Computed values

According to HISS, near-interfacial V_O in an amorphous Al2O3/SiO2 bilayer, both layers amorphous (0.5 Å into the a-Al2O3 from interface 2) (remark: one site in one model; shallow levels aren't counted; includes a wider rearrangement of the stack; a lower structure may be missing) has a stable charge with the Fermi level at the VBM of amorphous Al2O3 of 2 e.